DFT results

| Crystal | Symmetry | System | Theory | Remark | Result | lab value |
|---|---|---|---|---|---|---|
| CaGeO3 perovskite | Pnma | - | DFT (LDA) | - | calculated largest energy gap near the Fermi level 2.279 eV; calculated ε(lowest unoccupied) − ε(highest occupied) 2.279 eV | - |
| Cu2MgP2O8 | P1 | - | r2SCANh | doubtful | calculated largest energy gap near the Fermi level 2.732 eV | - |
| chalcopyrite AgAlS2 | I-42d | Cd substituting for Ag, 1 in 8 | DFT (r2SCAN) | - | calculated largest energy gap near the Fermi level 2.197 eV; calculated ε(lowest unoccupied) − ε(highest occupied) 0.000 eV | undoped AgAlS2 (chalcopyrite, I-42d): band gap 3.13 eV |
| GaNaK2I4 | P2/m | I-site Se (next to 2 Ga, 3 K and 1 Na), doped with 12.5% selenium | DFT (r2SCAN) | - | calculated largest energy gap near the Fermi level 1.865 eV; calculated ε(lowest unoccupied) − ε(highest occupied) 0.602 eV | - |
| In5Ga2P5As2 | Imm2 | - | GW (G0W0 from r2SCAN) | - | calculated largest energy gap near the Fermi level 1.086 eV; calculated ε(lowest unoccupied) − ε(highest occupied) 1.086 eV | - |
| Ti7AgZn6O21 | P1 | middle dopant pair | DFT (r2SCAN) | - | calculated largest energy gap near the Fermi level 2.059 eV; calculated ε(lowest unoccupied) − ε(highest occupied) 0.452 eV | - |
| paratellurite (TeO2) | - | Te-site Zr, on 1 of 8 sublattice sites | B3LYP | - | calculated largest energy gap near the Fermi level 4.363 eV; calculated ε(lowest unoccupied) − ε(highest occupied) 4.363 eV | undoped TeO2 (α, P41212): optical gap 3.75 eV |
| Na2GeS3 | P21/c | - | hybrid DFT (HSE06) | - | calculated largest energy gap near the Fermi level 3.658 eV; calculated ε(lowest unoccupied) − ε(highest occupied) 3.658 eV | - |
| InAlSb2 | R3m | - | r2SCANh | - | calculated largest energy gap near the Fermi level 1.210 eV; calculated ε(lowest unoccupied) − ε(highest occupied) 1.210 eV | - |
| MoMgRa2O6 | Fm-3m | neutral missing Ra atom, periodic cell with 30 atoms | hybrid DFT (HSE06) | doubtful | calculated largest energy gap near the Fermi level 1.923 eV | - |
| ZrY2MgO6 | P21/c | neutral missing O atom (site 3 of 3), periodic cell with 40 atoms | DD-RSH-CAM | - | calculated largest energy gap near the Fermi level 4.259 eV; calculated ε(lowest unoccupied) − ε(highest occupied) 3.116 eV | - |
| Ba2Mg2Sb3 | P-1 | neutral Mg vacancy (site 1 of 2), 28-atom cell | hybrid DFT (HSE06) | doubtful: the moment doesn't fit the electron count, so bands are partly filled on this k-mesh | calculated largest energy gap near the Fermi level 0.489 eV; calculated ε(lowest unoccupied) − ε(highest occupied) 0.000 eV; total magnetic moment per cell 1 μ_B; maximum site-projected spin moment 0.205 μ_B | - |